DFT results

formula, space group, system, method, remark, result
restructured C54 TiSi2(001) with 15.3 Br nm⁻² adsorbed on the initially bare surface, -, 1.57 nm² supercell, r²SCAN+rVV10, "a lower structure may exist; a rebuilt layer, which a real surface needn't reach; from a provisional projection; r2SCAN+rVV10's magnetism here may be an artefact", "ICOHP_avg,before of retained Si–Ti back bonds for surface Si that ends up bonded to 1 added Br -2.68 eV; ⟨ICOHP⟩ of intact Si–Ti backbonds, after modification, surface Si with 1 added Br -2.75 eV"
dangling bond of Si3≡Si• type near the Si(001)/HfO2 interface, -, "0.6 Å into the Si from interface 1, the upper (001) face of Si against HfO2, total charge 0, reaction: Si-H + HF → Si-F + H2", HSE06, "one path at one site in one model; an end point may not be fully relaxed; more than one step, with one saddle converged; not checked against measurements", "energy at the top of the reaction barrier, taking the isolated uncharged passivated site plus HF in vacuum as zero 1.59 eV"
Ta4N5, "I4/m, No. 87", "B bound to the N vacancy, lowest-energy N site", r²SCAN+rVV10 on rescaled r²SCAN geometries, not checked against measurements, log₁₀(N_vac/N_host) for a trapped B fraction of 0.5 at T = 100 °C -50.6; log₁₀(N_vac/N_host) for a trapped B fraction of 0.5 at T = 400 °C -28.0; log₁₀(N_vac/N_host) for a trapped B fraction of 0.5 at T = 800 °C -17.5
*HCOOH + *Cl → *HCOO + *HCl on Rh(100), -, -, harmonic transition-state theory on r²SCAN+rVV10//rev-vdW-DF2, "the same calculation in rev-vdW-DF2 missed its lab check on barriers; freeing the products takes more than this barrier; probably too high; no saddle, and the path may rise further; a reactant or product has no intact minimum", log10 of the forward reaction rate per site in s⁻¹ at unit coverages and 200 °C 2.5; log10 of the forward reaction rate per site in s⁻¹ at unit coverages and 300 °C 4.5; log10 of the forward reaction rate per site in s⁻¹ at unit coverages and 400 °C 5.9
Bi diffusion along the Σ3 (111)[1-10] symmetric tilt grain boundary in fcc Cu, -, -, r2SCAN, this method missed its lab check, "relative energy of substitutional Bi, referenced to the most stable Bi state there 0.00 eV; relative energy of the substitutional Bi–vacancy pair on Cu sites, referenced to the most stable Bi state there 0.52 eV"
zinc-blende ZnS, F-43m, "N on S's site, net spin 1 μB at charge +2 and 0 μB at charge +1", HSE06, it has rearranged away from the named sites, (+2/+1) CTL above the VBM 0.07 eV; (+2/+1) CTL below the CBM 3.30 eV
α-aluminum(III) oxide, "R-3c, No. 167", "Ag(i) defect, charge +2, spin 1/2, about Ci symmetry, nucleus: Al with 6 O at 1.80 to 2.10 Å, 2.87 Å from the atom with the most spin, mean of 2 alike", PBEsol on HSE06 geometries, -, ²⁷Al quadrupolar coupling constant -2.51 MHz; Voronoi spin population of the atom -0.002 electrons
monoclinic HfO2, P21/c, "Nb on Hf's site next to interstitial F, charge +1, spin 1/2, about C1 symmetry, nucleus: Hf with 7 O at 2.06 to 2.22 Å, 2.18 Å from the atom with the most spin", r²SCAN on HSE06 geometries, the isotropic part lacks core polarization, A_iso(¹⁷⁷Hf) -16.7 MHz; axial part (A∥ − A_iso)/2 of the ¹⁷⁷Hf hyperfine tensor -0.70 MHz
unsupported (101) thin film of I41/amd anatase TiO2 with a thickness of 6 metal-atom layers, -, "unpassivated slab, 2×1 in-plane supercell, 2 Nd in place of Ti and 1 missing O per 39 Å², dopants in the second cation plane", one-shot HSE06 on r²SCAN+rVV10 orbitals and geometries, not checked against measurements; includes a move of the O vacancy to the surface; the k-mesh can miss a band edge; 4f levels left out, IE (dopant-side face) 8.15 eV; ionisation energy of the far face 8.39 eV
zinc-blende GaP, F-43m, "Pt on Ga's site, net spin 1 μB at charge 0 and 0 μB at charge -1", r2SCAN, the spin is unsure; a lower electronic state was found; such values missed their lab check, emission bandwidth at 0 K for electron capture by a center of charge 0 0.12 eV; FWHM at 0 K of the luminescence from hole capture by a centre of charge -1 0.13 eV
HfZrO4 (hafnium zirconate), "Pc, No. 7", "nearest-neighbor Al(Hf)–F(O) pair, polar orthorhombic phase, Hf and Zr in alternate (001) planes, charge +1, spin 1/2, on the O site with 2 Hf and 1 Zr at a mean 2.11 Å, about C1 symmetry, nucleus: Zr with 7 O at 2.02 to 2.43 Å, 2.43 Å from the atom with the most spin", HSE06, "a lower, rearranged state exists; the isotropic part is numerically unsure by about 3 MHz; the isotropic part lacks core polarization", A(⁹¹Zr) principal value (smallest in magnitude) 7.10 MHz; zirconium-91 principal hyperfine coupling (intermediate in magnitude) 7.53 MHz; ⁹¹Zr hyperfine interaction tensor eigenvalue of greatest magnitude 8.42 MHz
hydrolysis of the Ge–Si bond in the SiGe cluster model GeH2(SiH3)-SiH3 by H2O in aqueous solution, -, "no further explicit waters, etchant at 1 mol/L, direct path with no adduct", ωB97M-V/SMD//B3LYP-D4, this method missed its lab check; ωB97M-V's barriers for Ge and SiGe are far above those from measured etch rates, gas-phase electronic contribution to ΔG‡ at 25 °C 207.2 kJ mol⁻¹; continuum solvation contribution to ΔG‡ at 25 °C -20.0 kJ mol⁻¹; zero-point correction to the Gibbs free energy barrier at 25 °C 3.6 kJ mol⁻¹; thermal contribution to the activation enthalpy (excluding zero-point energy) at 25 °C -2.0 kJ mol⁻¹; entropic contribution (−TΔS‡) to the Gibbs free energy of activation at 25 °C 25.8 kJ mol⁻¹
a layer of atomic O on the Co/Si-terminated CoSi2(110) surface, -, 9.9 O atoms/nm², RPBE on rescaled rev-vdW-DF2 geometries, the same calculation in rev-vdW-DF2 missed its lab check on pure metals, "layer adsorption energy per O atom, referenced to H2O(g) minus H2(g), exothermic negative -0.89 eV"
α-cristobalite SiO2(101) with 4.9 single silanols per nm², -, "band of the bend of OH bonded to Si (mixed with the Si-O stretch of OH bonded to Si; one mode per cell) at the reacting site before the step O-HfCl3* + MeOH → O-HfCl2(OMe)* + HCl (earlier: HfCl4 binds at O-H and loses Cl as HCl), 1.6 nm² cell", r²SCAN+rVV10, -, share of the assigned vibration in the band 57 %
O vacancy near the interface of SiO2 on Si0.5Ge0.5(001) at its own lattice constant, -, "at a depth of 3.1 Å in amorphous SiO2 from interface 1, 2-fold coordinated by Si", HISS, one site in one model; one charge is only metastable; not converged with the cell's size; the same calculation in HSE06 missed its lab check, defect transition level (+2/+1) above E_V of Si0.5Ge0.5 -0.52 eV; defect transition level (+2/0) above E_V of Si0.5Ge0.5 -1.52 eV
ML MoS2 with 1/16 of its upper-layer S sites vacant, -, "etch step PF3(g) → F (on 2 Mo) + PF2 (near the surface, with no covalent bond to it) (PF3 breaking its P-F bond), cell area 1.40 nm²", transition-state theory on rev-vdW-DF2//r²SCAN+rVV10, not checked against measurements; its electronic state is in doubt, "log10 reaction rate (s⁻¹ per free site, from gas, 1 Torr, 25 °C) -16.9; log10 reaction rate (s⁻¹ per free site, from gas, 1 Torr, 250 °C) -8.6; log10 reaction rate (s⁻¹ per free site, from gas, 1 Torr, 600 °C) -4.0; log base 10 of the per-second reaction rate constant of the adsorbed species at 25 °C -9.8; log base 10 of the per-second reaction rate constant of the adsorbed species at 250 °C -0.4"